Computed values

| formula | symmetry | system | functional | remark | result |
|---|---|---|---|---|---|
| initially bare Ir(100), after adsorbing 10.2 N per nm² | - | removal of one surface atom as Ir(g), 1.18 nm² cell | rev-vdW-DF2//r2SCAN+rVV10 | not checked against measurements; a rebuilt layer, which a real surface needn't reach; an upper bound | energy required for removal at the least strongly held site found, any ligands being taken from the surface 8.67 eV |
| bare GaAs(110) | - | Cl atom (in Cl5Si2; bonded to Si; one of 5 alike) of reacted Si2Cl6 (split into Cl5Si2 (on As) and Cl (on Ga)), coverage 0.74 per nm² | r2SCAN ΔSCF on r2SCAN+rVV10 geometries | not checked against measurements; other products may be lower | Cl 2p3/2 core-electron binding energy shift (ΔCEBE) relative to Cl bound to Si in an isolated Si₂Cl₆ molecule -1.27 eV; initial-state contribution to the Cl 2p3/2 core-level shift relative to Cl bonded to Si in gas-phase Si₂Cl₆ 0.06 eV; final-state contribution to the Cl 2p3/2 core-level shift relative to Cl bonded to Si in gas-phase Si₂Cl₆ -1.33 eV |
| cubic Y₂O₃ | Ia3̄, cubic | Zr(Y)–Ca(Y) complex, charge -1, spin 1/2, on the Y site with 6 O at a mean 2.28 Å and the Y site with 6 O at a mean 2.28 Å, about C1 symmetry, nucleus: Y with 6 O at 2.24 to 2.37 Å, 3.81 Å from the atom with the most spin | PBEsol on HSE06 geometries | - | ∫(ρ↑ − ρ↓) dV over the atom's Voronoi cell 0.107 electrons |
| freestanding (001)-oriented monoclinic Hf₀.₅Zr₀.₅O₂ (P21/c) thin film with a thickness of 6 cation layers | - | Hf and Zr in alternate planes, 2×1 cell, bare, doped with 1 La for Hf and 1 F for O per 53 Å² cell, dopants in the second cation layer at the face with the lower vacuum level before doping | r2SCAN+rVV10 | not checked against measurements | solution energy of La taking up hexagonal La₂O₃ and HF and giving off monoclinic HfO₂ and H₂O -0.890 eV per La; doping-induced shift in the vacuum-level offset (high-E_vac side minus low-E_vac side, as assigned before doping) -0.58 eV |
| wurtzite GaN | P6₃mc, hexagonal | V(N)–B(Ga) complex, charge +1, C3v symmetry | RPBE at r2SCAN's lattice | - | average distance between the defect B atom and 3 neighboring N atoms 1.524 angstrom |
| TS3 (Si–N bond cleavage, Si nitride model cluster SiF₃-NHSiH₃, aqueous HF₂⁻ etchant) | - | 6 further explicit waters, etchant at 1 mol/L, associative path; at this point: 2 H transfers | B3LYP-D4/C-PCM | - | length of the Si–N bond to the leaving group 1.793 angstrom; imaginary frequency (absolute value) 980 cm-1 |
| the aqueous cleavage of the Si-O bond of Si(OH)2F-OSi(OH)3 (a cluster model of SiO2) by F⁻ | - | 1 further explicit water, etchant at 1 mol/L, associative path | ωB97M-V/SMD//B3LYP-D4 | this method missed its lab check; the change with temperature is unreliable; with so few waters the barrier may be far off | Gibbs free energy barrier at 80 °C (largest rise from the reactants or any preceding minimum) 66.7 kJ/mol; log10 k (Eyring, per bond, k in s⁻¹, 80 °C, 1 M etchant) 3.0 |
| cubic TiC | Fm3̄m, cubic | Li(Ti), rich limits set by the pure elements or spontaneous vacancies, ignoring other compounds | RPBE on r2SCAN geometries | not checked against measurements | defect formation energy of dissolved Li, Ti-rich chemical potentials, bulk Li reference 4.11 eV; defect formation energy of dissolved Li, C-rich chemical potentials, bulk Li reference 3.61 eV |
| free-standing (101) slab of polar orthorhombic (Pca21) Hf₀.₅Zr₀.₅O₂ with 8 cation layers | - | polar axis c, Hf and Zr in alternate planes, at +3% biaxial strain, with 1 × (OH⁻ added on the positive face and H⁺ added on the negative face) per 39 Å² cell | r2SCAN+rVV10 | not checked against measurements; the bare film is only metastable; sensitive to the arrangement of H | change in ionization potential relative to the bare film (from the bulk VBM, averaged over both surfaces) 0.24 eV |
| gas-phase dissociative electron attachment e⁻ + CrCpF → CrF⁻ + Cp | - | - | CCSD(T)//ωB97X-D3(BJ) | not checked against measurements | thermochemical threshold at 0 K 2.46 eV |
| clean (111) surface of aluminum | - | surface Al atom (bonded to 4 Al, and to C of the adsorbate; 0.4 Å above the adsorbate-free surface's top heavy atom; one of 2 alike) beside the adsorbed product of the step Et* → CH2=CH2* + H* (earlier: Et is adsorbed alone), coverage 0.91 per nm² | RPBE ΔSCF on r2SCAN+rVV10 geometries | its lab check passed, but had no case like this; the product may have lower forms | Al 2p3/2 BE (vs. E_F, one-point calibration to experiment) 72.66 eV; Al 2p3/2 chemical shift referenced to the substrate's own Al 2p3/2 line 0.02 eV |
| ZrB2 | P6/mmm | Pd migration by the vacancy mechanism, on Zr's site, paired with a vacancy of Zr | optB86b-vdW on r2SCAN geometries | the same calculation in r2SCAN missed its lab check; may not be converged with the cell's size | activation energy of diffusion at a fixed vacancy concentration 4.19 eV |
| the aqueous conversion of [Mo(C6H4O2)(H2O)4]⁺ (octahedral, quartet, ligand bound by 2 phenolic O) to [Mo(C6H5O2)(OH)(H2O)4]⁺ (octahedral, quartet, ligand bound by 1 phenolic O, protonated at phenolic O) | - | balanced by liquid water; ligand, in any protonation state: catecholate | ωB97M-V/SMD//B3LYP-D4 with no outer waters | not checked against measurements; a structure keeps a stray imaginary mode | ΔG° at 25 °C 23.6 kJ/mol |
| interstitially incorporated Sr in H-containing amorphous SiBCN (8% H) | - | mean over cells' lowest sites | r²SCAN | not checked against measurements; the glass is a bond-switching model; the guest binds to a flaw of the glass in some cells; a charge between them is left out, as it didn't stay on the guest | transition level (+2/0) above E_v 0.64 eV |
| cubic Cu | Fm3̄m, cubic | freestanding 1.07 nm (100) film, 6 atomic layers, with 7.8 Cl atoms/nm² adsorbed in an ordered layer on the top face, 300 K, current along [011] | r²SCAN | not checked against measurements | width-normalised Sharvin conductance G_Sh/W 9.25 G₀/nm; area-normalized ballistic conductance 0.668 ×10¹⁵ S/m²; area-normalized ballistic conductance relative to bulk 0.569; conductivity normalised by its bulk value at the same constant τ 0.469; ballistic conductance normalised by that of the bare film for the same transport direction 0.581 |
| SiClN(C(CH₃)(NCH₃))(CH₃)* + Cl* formation from SiCl₂N(C(CH₃)(NCH₃))(CH₃)* on (110)-oriented, Co/Si-terminated CoSi₂ | - | - | harmonic transition-state theory on RPBE//rev-vdW-DF2 | - | log10(k_f/s⁻¹) at 200 °C 11.6; log10(k_f/s⁻¹) at 300 °C 11.8; log10(k_f/s⁻¹) at 400 °C 12.0; log10(k_rev/s⁻¹) at 300 °C, per site at unit coverages 9.7 |
| In_Hf near the a-HfO₂/a-InGa₃Zn₂O₈ interface | - | 2.2 Å into the amorphous HfO2 from interface 2, at a site bonded to 6 O | TASK | one site in one model; one charge is only metastable; the glass itself may hold the carrier; the same calculation in HSE06 missed its lab check | E_t − E_v (0/-1), a-InGa₃Zn₂O₈ -0.01 eV |
| N₂_i molecule in a-In-Ga-Zn-O at an In:Ga:Zn atomic ratio of 2:3:1 | - | mean over sites beside voids | r2SCAN + transition-state theory | a learned potential made the glass; not checked against measurements; a lower hop is often missed; one hop doesn't show how mobile it is | decimal logarithm of the lowest-barrier N₂ hopping rate per second at 100 °C, charge 0 -15.4; decimal logarithm of the lowest-barrier N₂ hopping rate per second at 250 °C, charge 0 -7.4; decimal logarithm of the lowest-barrier N₂ hopping rate per second at 400 °C, charge 0 -2.9 |
| amorphous multicomponent oxide with In, Ga and Zn cations in a mole ratio of 1:1:4 | - | H atom (neighbours Ga at 1.68 Å (which has 3 O), Zn at 1.75 Å (3 O); nearest O at 2.78 and 2.83 Å) at an O vacancy holding one H (charge 0; as H on metal; the missing O was bonded to 1 Ga and 2 Zn; nearest metals Ga at 1.9 Å, Zn at 2.0 Å, Zn at 2.3 Å, In at 2.8 Å and Zn at 3.5 Å) | HSE06 on r2SCAN geometries | a learned potential made the glass; it may ionize in a larger cell; this form is never the stable one in HSE06 | s-projected atomic spin population (PAW sphere) 0.012 electrons |
| anatase (TiO₂) | - | Co(Ti), charge +1, spin 1, about Cs symmetry, nucleus: Ti with 6 O at 1.94 to 2.00 Å, 3.01 Å from the atom with the most spin | DD-PBE0 on HSE06 geometries | hardly checked against measurements for such a metal; a lower, rearranged state exists | isotropic hyperfine parameter a for ⁴⁷Ti -1.31 MHz; dipolar hyperfine constant T for ⁴⁷Ti (A∥ = a_iso + 2T) -0.18 MHz |
| zircon-type ZrSiO₄ | - | C(Si) | HSE | - | zero-phonon line (ZPL) for electron capture at q = +1 5.14 eV; reorganization energy for electron capture by the q = +1 defect 1.58 eV; avg. phonon energy (e⁻ capture at q = +1) 58 meV; HR factor S, lower limit (e⁻ capture, charge state +1) 27.1; classical NMP barrier (e⁻ capture, initial charge state +1) 2.00 eV; vertical emission energy for radiative electron capture by the +1 state 3.56 eV |
| the reaction AlH3(N(CH3)3)* → AlH2(N(CH3)3)* + H* on Al-terminated RuAl(100) precovered with 3.1 (Cp) per nm² | - | 1.61 nm² cell | RPBE//rev-vdW-DF2 | - | transition-state energy relative to the gas-phase reactant 1.35 eV |
| monoclinic ZrO₂ | P2₁/c, monoclinic | Sr(Zr)–F(O) complex, charge 0, spin 1/2, on the O site with 3 Zr at a mean 2.09 Å, about C1 symmetry, nucleus: O with 1 O at 2.09 Å and 4 Zr at 2.21 to 2.44 Å, 2.09 Å from the atom with the most spin | r2SCAN on HSE06 geometries | this charge is never the stable one | nuclear quadrupole coupling constant of ¹⁷O -6.19 MHz; ∫(ρ↑ − ρ↓) dV over the atom's Voronoi cell 0.408 electrons |
| amorphous oxide of In and Zn in the atomic ratio 1:3 | - | O atom (bonded to 2 In and 2 Zn; 3.19 Å from the defect) at an O vacancy with one H 3.5 Å away (charge -1; as H on metal; the missing O was bonded to 1 In and 3 Zn; the metals nearest to the vacant site are Zn at 1.5 Å, Zn at 2.0 Å, Zn at 2.1 Å, In at 2.1 Å and In at 3.5 Å) | r²SCAN | not checked against measurements; a learned potential made the glass; it may ionize in a larger cell; metals trap two of the electrons, and in HSE06 such forms are almost never as stable as charge +1; without the cell's charged background, about 0.2 eV higher per unit of positive charge; with the core hole its sign may differ | O 1s binding energy shift without final-state effects, relative to the O average in the defect-free film -0.28 eV; initial-state oxygen 1s core-electron binding energy minus that of the same atom without the defect 0.01 eV |